DFT results

| compound | symmetry | theory | theoretical bandgap [eV] |
|---|---|---|---|
| CdPbI₄ | C2/m | HSE | 2.79 |